Simulation summary

PET-OMat-S (machine-learned potential) gives CoLi₂Cl₄ in Cmmm, #65 (+1.6% [100] uniaxial strain, lateral dimensions fixed) an E_strain of 0.597 meV/atom and a σ (uniaxial, tension positive) of 0.628 GPa.

PBEsol predicts that ordered Hf₀.₇₅Zr₀.₂₅O₂ in P-42m, #111 (uniaxial [001] strain of -1%) (remark: without LO-TO splitting) has a top zone-centre optical mode of 710 1/cm.

r2SCAN gives ordered Hf₀.₅Zr₀.₅O₂ in I4₁/a, #88 ((001) biaxial strain, ε∥ = +3%, ε⊥ = 0) (remark: doubtful) a hole effective mass (harmonic mean over directions) of 1.410 m0.

PBEsol gives Li2NbOsO6 in R-3 a density of states N(E) averaged over approximately EF ± 0.2 eV of 0.470 states/eV per atom and a spin polarization P close to the Fermi level of 43.99 %.

PET-MAD-S 1.6+D3(BJ) (machine-learned potential) predicts that NbIr₂BiS₈ in Pmn2₁, #31 has an enthalpy of formation of -0.65 eV/atom.

r2SCAN+rVV10 predicts that ordered Mg₀.₅Zn₀.₅O in Cm, #8 (+4.5% [010] uniaxial strain, lateral dimensions fixed) has a CBM effective mass of 0.28 m0.

AM05 gives Pt4GeSi3 in Cmc21 a volume of 15.1 Å3/atom.

PBE+U gives Zn₃IrEu₂ in P6₃/mmc, #194 a volume of 20.8 Å3/atom.

PBEsol predicts that In₆PNAs₄ in Pmm2, #25 (under biaxial strain of -1.2% in the (001) plane) has an E_strain of 1.954 meV/atom and a half-trace of the in-plane stress tensor (compression negative) of -0.995 GPa.

LDA gives ReB₂ in Pmmn, #59 a density of states N(E) averaged over approximately EF ± 0.2 eV of 0.287 states/eV per atom.

PBEsol predicts that ZnV₃ in Pmm2, #25 has an enthalpy of formation of 0.11 eV/atom.

TPSS predicts that NiRh₅ in P-6m2, #187 has a density of states N(E) averaged over approximately EF ± 0.2 eV of 1.816 states/eV per atom.